Calculated properties

## WFeSi2 [P21]
r²SCAN results
average volume per atom: 12.5 Å³/atom

## (101)-oriented Li₂MgZnP₂ surface [P4̄m2]
r²SCAN results
remark: may be polar
surface energy per unit area: 0.75 J/m^2

## BaMnGe [P4/nmm]
r²SCAN results
formation energy from the elements: -0.54 eV per atom

## HfTiCrMn₃ [R3̄m]
r²SCAN results
bulk modulus K: 85 GPa

## MgGa2S4 [I-4]
r2SCANh results
calculated energy gap: 4.03 eV

## Sr₂BiFeO₆ [P2₁/c]
r2SCAN+U results
mass density: 6.72 g/cc
energy relative to competing phases: -16 meV/atom

## HfMnNiZn2Ge4 [P-4m2]
r²SCAN results
largest local moment: 3.29 μ_B
magnetic polarization J: 0.13 T
magnitude of the spin polarization at the Fermi level: 13 %
lowest energy among non-FM spin configurations, referenced to FM: -49 meV per magnetic atom

## Nb₂MnBe₂Al [Cmcm]
PBEsol results
average volume per atom: 12.8 Å³/atom

## TmB12C2 [Immm], (011) surface
r²SCAN results
workfunction: 3.93 eV

## SrMn₂N₂ [I4/mmm]
r²SCAN results
largest local moment: 3.21 μ_B
magnetic polarization J: 0.00 T
lowest energy among non-FM spin configurations, referenced to FM: -592 meV per magnetic atom

## Rb₇Li₅Cd₃Mn₂Fe₂Se₁₄ [Cm]
r2SCAN+rVV10 results
G-modulus: 16 GPa
elastic modulus (E): 41 GPa

## Ni3Fe6TeO15 [R3c]
r2SCAN+U results
mass density: 5.68 g/cc
energy relative to competing phases: 19 meV/atom

## LuAl₃O₆ [P4₂/nmc]
r²SCAN results
formation energy from the elements: -3.39 eV per atom

## SiS₂ [P4₂/nmc]
r²SCAN results
G-modulus: 18 GPa
elastic modulus (E): 45 GPa

## AgMg₂Ga₂NOF₁₂ [Cm]
QSGW results
minimum direct band gap (QSGW): 8.07 eV

## Cr₂Te₃ [P3̄1c]
r2SCAN with spin-orbit coupling, self-consistent results
magnetic anisotropy constant K (r²SCAN, self-consistent): 1.01 MJ/m³
MAE per magnetic atom (r2SCAN, self-consistent): 0.407 meV

## Mn20Al3C6 [Fm-3m], double counting: fixed, bands: r2scan, kelvin: 600
r2SCAN+DMFT at 600 K with a fixed double counting results
percentage of magnetic-ion-derived states at the poorer edge of the DMFT gap Eg, reported as 0 if Eg is zero or set by a wide band: 0.00 %

## beta-K2SO4-type Ba₂SiO₄
HSE06 results
calculated Eg^dir: 6.42 eV

## Rh₂Sn₆Ge [P3̄m1], NM calculation
r²SCAN results
formation energy from the elements: -0.22 eV per atom

## CoAlCrBSe₆ [P1̄]
r2SCAN+rVV10 results
mass density: 5.17 g/cc
energy relative to competing phases: 68 meV/atom
cohesive energy Ec: 4.06 eV per atom
Fermi-level density of states: 0.19 per eV per atom

## BeAl₂SiN₄ [Pmn2₁]
r²SCAN results
net magnetization: 0.00 Bohr magnetons per atom

## Li2B3ON3 [Pmm2]
r²SCAN results
formation energy from the elements: -1.18 eV per atom

## MnSb₂ [Pa3̄]
r²SCAN results
net magnetization: 1.02 Bohr magnetons per atom

## (111)-oriented NO₂ surface [P1̄]
r2SCAN+rVV10 results
surface energy per unit area: 0.22 J/m^2

## Ni₂W₂O₉ [Cmc2₁]
r2SCAN+U results
G-modulus: 39 GPa
elastic modulus (E): 84 GPa

## MoCrRh₆ [P6̄m2], double counting: fixed, bands: r2scan, kelvin: 600
r2SCAN+DMFT at 600 K with a fixed double counting results
percentage of magnetic-ion-derived states at the poorer edge of the DMFT gap Eg, reported as 0 if Eg is zero or set by a wide band: 0.00 %

## Rb7InGe8Te12 [R3], no spin
r2SCAN+rVV10 results
average volume per atom: 35.9 Å³/atom

## (101)-oriented In₈P₆S₃ surface [Imm2]
r2SCAN+rVV10 results
remark: may be polar
surface energy per unit area: 0.74 J/m^2

## RbTiTe₂ [C2/c]
PBEsol+DMFT at 600 K with a fixed double counting results
percentage of magnetic-ion-derived states at the poorer edge of the DMFT gap Eg, reported as 0 if Eg is zero or set by a wide band: 0.00 %

## Sr₃Ti₂VN₆ [Pmmn]
PBEsol results
bulk modulus K: 127 GPa

## LiLaY₂TiO₇ [P2₁]
r²SCAN results
bulk modulus K: 117 GPa

## akimotoite (MgSiO₃) [R3̄]
DD-RSH-CAM results
calculated DD-RSH-CAM direct–fundamental gap difference Eg,dir − Eg: 0.09 eV